the reaction CH3CH2CH3* → CH3CH2CH2* + H* on Si-terminated C49-TiSi2(021) (axes a < c < b) | harmonic transition-state theory on RPBE//rev-vdW-DF2 (remark: the reactant is unbound in this method, so this means little) | log10 of the forward rate constant in s⁻¹ (200 °C): -5.4 | log10 of the forward rate constant in s⁻¹ (300 °C): -2.3 | log10 of the forward rate constant in s⁻¹ (400 °C): -0.2
NH2CH2CH2NH* → NH2CH2CH2N* + H* on Al/Ni-terminated NiAl(110) | harmonic transition-state theory on RPBE//rev-vdW-DF2 | log10 of the forward rate constant in s⁻¹ (200 °C): 3.8 | log10 of the forward rate constant in s⁻¹ (300 °C): 5.5 | log10 of the forward rate constant in s⁻¹ (400 °C): 6.7 | log10 of the backward rate constant in s⁻¹ (300 °C, per site at unit coverages): 3.6
decomposition of adsorbed SiBrI3 to adsorbed SiI3 and adsorbed Br on silicon-terminated TiSi(210) (indexed with b < c < a) | harmonic transition-state theory on rev-vdW-DF2 (remark: this method missed its lab check on barriers; an adsorbate has partly split; it probably has a faster way to split; no saddle was found on the path) | log10 of the forward rate constant in s⁻¹ (200 °C): 11.0 | log10 of the forward rate constant in s⁻¹ (300 °C): 11.4 | log10 of the forward rate constant in s⁻¹ (400 °C): 11.7 | log10 of the backward rate constant in s⁻¹ (300 °C, per site at unit coverages): 5.3
the reaction SiI* + H* → HI* + Si* on Si-terminated tetragonal MoSi2(112) | harmonic transition-state theory on optB88-vdW//rev-vdW-DF2 (remark: the same calculation in rev-vdW-DF2 missed its lab check on barriers; the surface itself rearranges; only an estimate, as no saddle converged) | log10 of the forward rate constant in s⁻¹ (200 °C, per site at unit coverages): -0.1 | log10 of the forward rate constant in s⁻¹ (300 °C, per site at unit coverages): 2.1 | log10 of the forward rate constant in s⁻¹ (400 °C, per site at unit coverages): 3.8